Calculated properties

low-density amorphous InGaZnO₄ (5.53 g/cm³), O atom (neighbours Ga at 1.87 Å (which has 4 O), Zn at 2.01 Å (4 O), In at 2.14 Å (5 O), In at 2.43 Å (5 O)), undefected host, quenched structure no. 4, broadening width 1 eV, energies corrected to reproduce the experimental peak in ZnO
functional: r2SCAN with half a core hole
remark: not checked against measurements; a learned potential made the glass
O K-edge absorption cross section at the 1st of 2 peaks: 1.17 Mb
σ_peak (O K-edge, 2nd of 2 peaks): 1.02 Mb